DFT results

Q: What does r2SCAN+U give for LiNiTi(PO4)2 [P21/m]?
A: The crystallographic density D_x is 3.60 g/cm³.